First-principles data

[r²SCAN] gallium(III) nitride [P63mc, No. 186], zinc on the gallium sublattice at a threading screw dislocation with b = [0001], Burgers vector [0001], line along [0001], lowest core structure found, one defect per 10.4 Å of line: nearest-neighbor distance of Zn at the dislocation core, charge state +1 = 1.87 Å, Löwdin charge on Zn at the dislocation core in charge state +1 = 1.46 e, separation between the most favourable binding site and the centre of the dislocation core in charge state +1 = 1.1 Å, ΔV/V (Voronoi) of its most favorable site in the clean core (q = +1) = 9.0 %